Computed values

| crystal | case | functional | remark | O K-edge absorption intensity at the top of peak 1 of 3 (as a cross section) [Mb] | σ_abs at O K-edge peak 2 of 3 [Mb] | O K-edge absorption cross section at the 3rd of 3 peaks [Mb] |
|---|---|---|---|---|---|---|
| amorphous InGaZnO4 (cooled at 3 K/ps) | O atom (neighbours Ga at 1.81 Å (which has 4 O), Zn at 1.94 Å (5 O), Zn at 1.99 Å (3 O); 2.85 Å from the defect) at an O vacancy (charge 0; the missing O was bonded to 1 In, 1 Ga and 1 Zn; nearest metals In at 1.7 Å, Zn at 2.0 Å, Ga at 2.1 Å, Zn at 2.8 Å and Ga at 3.1 Å), 1 eV broadening, energy scale calibrated to ZnO's measured peak | r2SCAN with a full core hole | not checked against measurements; a learned potential made the glass; it may ionize in a larger cell | 1.14 | 0.59 | 0.47 |